Computed values

1. AsNiSe (P2_13, No. 198), r2SCAN-relaxed structure: PBEsol + Boltzmann transport with a constant relaxation time (remark: the same calculation in r2SCAN missed its lab check on Hall coefficients for a constant mean free path; the mean Hall coefficient's sign depends on the scattering that is assumed) low-field Hall coefficient R_0 at T = 295 K -1.74 ×10⁻¹⁰ m³/C
2. Ir (Fm-3m, No. 225), freestanding [110]-oriented nanowire, 0.45 nm in diameter,, 3 atoms per unit cell: r²SCAN (remark: not checked against measurements; the relaxation wasn't fully converged; magnetic here, unlike the bulk, perhaps spuriously) energy per atom relative to the bulk crystal at 0 K 2.605 eV per atom, effective surface energy γ_eff at 0 K (excess energy per nominal area) 3.27 J m-2
3. clean GaP(110) surface, reaction Al(CH3)3(g) → Al(CH3)2* + CH3* (dissociative adsorption; Al(CH3)2 goes to the P atom and CH3 to the Ga atom) at two bonded surface atoms (bare Ga and bare P), periodic cell with a 1.25 nm² cross section: r²SCAN+rVV10 (remark: this method missed its lab check on barriers) reaction barrier with respect to the adsorbed initial state 0.08 eV, saddle-point energy relative to the reactant asymptote -1.25 eV, ΔE‡_rev 0.26 eV, maximum cumulative rise in energy from any state to a later one on the reaction profile, net of any dips 0.08 eV
4. non-crystalline In–Ga–Zn oxide with [In]:[Ga]:[Zn] = 1:1:4, O atom (bonded to 3 In and 1 Ga; 3.16 Å from the defect) at interstitial H (charge -1; as H on metal; nearest metals Ga at 1.6 Å, In at 2.2 Å, Zn at 2.5 Å, In at 3.4 Å and Ga at 3.5 Å): r²SCAN (remark: such values missed their lab check; a learned potential made the glass; usually not the lowest form at this charge; includes a lasting rearrangement of the glass) oxygen-17 quadrupolar coupling C_Q 2.07 MHz, EFG tensor asymmetry 0.82
5. reaction SiC* → C* + Si* on Si-terminated tetragonal MoSi2(112): RPBE//rev-vdW-DF2 (remark: the surface itself rearranges) E_a from the adsorbed reactant 1.11 eV
6. non-crystalline In–Ga–Zn oxide with [In]:[Ga]:[Zn] = 1:2:1, H atom (neighbours Ga at 1.59 Å (which has 3 O), In at 1.97 Å (5 O); nearest O at 2.64 and 2.69 Å) at an O vacancy holding one H (charge 0; as H on metal; the missing O was bonded to 1 In and 2 Ga; nearest metals Ga at 1.9 Å, In at 2.1 Å, Ga at 2.6 Å, Zn at 2.7 Å and In at 3.3 Å): HSE06 on r²SCAN geometries (remark: not checked against measurements; a learned potential made the glass; this form is never the stable one in HSE06) isotropic part of the ¹H hyperfine tensor 7.5 MHz, weakest principal hyperfine coupling to the hydrogen-1 nucleus 4.6 MHz, intermediate-magnitude principal value of the ¹H hyperfine tensor 5.6 MHz, ¹H hyperfine coupling tensor principal component (largest in magnitude) 12.2 MHz
7. Si-terminated (112) slab of tetragonal WSi2 with Mg substituted at one Si site 2.5 Å below the surface: rev-vdW-DF2 z(Mg) − z(top atoms of clean surface) -2.50 Å, off-center displacement of Mg 0.08 Å, d_min(Mg–Si) 2.54 Å, d_min(Mg–W) 2.68 Å, atoms-in-molecules (AIM) charge of magnesium 1.49 e, greatest distance moved by a host atom 0.46 Å
8. corundum (Al2O3), H_i–F_O complex, charge +1, spin 1/2, about C1 symmetry, nucleus: F with 4 Al at 1.93 to 2.20 Å and 1 H at 2.01 Å, part of the defect, 2.01 Å from the atom with the most spin: r²SCAN on HSE06 geometries (remark: this charge is never the stable one) spin-up minus spin-down electron count in the atom's Voronoi cell 0.031 electrons
9. isolated neutral N–Hg atom pair, lowest state found, referenced to the free atoms: scalar-relativistic r²SCAN (remark: not checked against measurements) potential energy of interaction with the atoms 0.2 Å apart 8793.0 eV, potential energy of interaction with the atoms 0.25 Å apart 5450.8 eV, potential energy of interaction with the atoms 0.3 Å apart 3552.5 eV, potential energy of interaction with the atoms 0.35 Å apart 2389.9 eV, potential energy of interaction with the atoms 0.4 Å apart 1667.5 eV, potential energy of interaction with the atoms 0.45 Å apart 1200.7 eV
10. NTi2 (P4_2/mnm, No. 136), Al_N: RPBE on r²SCAN geometries (remark: not checked against measurements) E_sol(Al) vs. bulk Al and N2 6.79 eV
11. amorphous HfO2 with 6.7 OH per nm², reaction OH* + EtSH → SEt* + H2O (EtSH = ethanethiol), 1.19 nm² cell, gas at 10 Pa: transition-state theory on ωB97M-V//r²SCAN+rVV10 (remark: r2SCAN+rVV10 missed its lab check on sticking probabilities; an approximate top, which may be no true saddle; one patch of a glass that a learned potential made) Arrhenius activation energy for reaction from the adsorbed state (250 °C) 0.53 eV, log10(k/s⁻¹) from the adsorbed state at 250 °C 7.1, log10 of the reverse rate constant in s⁻¹ at 250 °C 9.0, log10 of the probability of reaction per gas-surface collision at 250 °C -2.5
12. nonpolar orthorhombic Pbcn polymorph of HfO2 in which V occupies 3.12% of the metal positions and N occupies 1.56% of the anion positions, fully relaxed, single Hf31VO63N SQS: GGA-PBEsol (remark: not checked against measurements) min(a_pc, b_pc, c_pc) 4.894 Å, intermediate axis length of the pseudocubic unit cell 5.183 Å, largest of the three pseudocubic cell lengths 5.710 Å
13. adsorbate-free Cu (111) facet, Cl atom (in ClH2Si; bonded to Si) of the adsorbed product of the step SiH2Cl2 → SiH2Cl* + Cl*, surface coverage 1.14 nm⁻²: r²SCAN ΔSCF on r²SCAN+rVV10 geometries (remark: its lab check passed, but had no case like this; the product may have lower forms) binding energy of the Cl 2p3/2 photoemission line (zero at the Fermi level, calibrated using one measured line) 198.87 eV
14. scandium-doped wurtzite AlN (8.33% of cation sites), (0001) thin film under -2% biaxial strain, one quasirandom Al44Sc4N48 supercell: r²SCAN (remark: not checked against measurements) static relative permittivity ε_r normal to c at constant strain 7.94, static dielectric constant parallel to c at constant strain, ε_∥^S 9.49
15. SiMe3(NMe2) adsorbed on Si0.5Ge0.5(100)-(2×1), with one Cl on each dimer atom, adsorbed as the whole molecule, 0.82 per square nanometre: ωB97M-V//r²SCAN+rVV10 (remark: not checked against measurements; one random arrangement of the alloy) adsorption energy E_ads (negative = exothermic) -0.51 eV
16. elementary step CH3CH(CH3)CH(CH3)CH3* + * → CH3CH(CH3)C(CH3)CH3* + H* on RuAl(100) with Al termination: RPBE//rev-vdW-DF2 (remark: not checked against measurements) reaction energy at infinite separation of the adsorbed species 0.65 eV